Calculated properties

The S_O defect in In2Y6CO in Fm-3m, #225 (1 in 4) was studied in r2SCAN, where its unit-cell parameter a equals 9.785 angstrom, its average nearest-neighbor distance at the 6-coordinate dopant site equals 2.571 angstrom and its relative variation of the volume per atom equals 3.231 %.
The P_Se defect (site 2 of 4) in ordered In0.25Ga0.75Se in Pmm2, #25 (1 in 16) was studied in HSE12 (remark: doubtful), where its net μ_spin per cell equals 1 μB.
Cu2AuPd2 in Cmcm, #63 was studied in r2SCAN, where its volume per atom equals 14 A^3/atom.
AgKF6 in R-3m, #166 was studied in GW (G₀W₀@r2SCAN), where its calculated VBM–CBM gap equals 5.3 eV.
Nb substituting for Mo in VTaMo2O10 in P4mm (1 in 4) was studied in WC, where its mean density of states in a window of roughly ±0.4 eV centred on E_F equals 0.200 states/eV per atom, its spin polarization ratio near the Fermi energy equals -3.77 %, its net μ_spin per cell equals 1.74 μB and its max. atomic spin moment m_s equals 0.758 μB.
An atomically thin sheet of In2S2Se was studied in LDA, where its EA equals 6.1 eV.
The (110) surface of Ag4Cu in P4/mmm (4.0 Å film) was studied in LDA, where its electron work function equals 4.7 eV.
Within r2SCAN+D3(BJ), the Pt_Li defect (10-fold site) in Li4OBr2 in I4/mmm, #139 (1 in 36) is found to have a net μ_spin per cell of 1 μB and a max. atomic spin moment m_s of 0.517 μB.